Simulation summary

| Compound | Space group | Method | Remark | Energy of mixing ΔE_mix (reference states: K2Ag2ZrS4 and K2Au2ZrS4, both in space group C222) [meV/atom] |
|---|---|---|---|---|
| monoclinic K4AgAu3Zr2S8 | #5 | PBEsol | doubtful: the cell and its end members may not have kept one structure | 0.213 |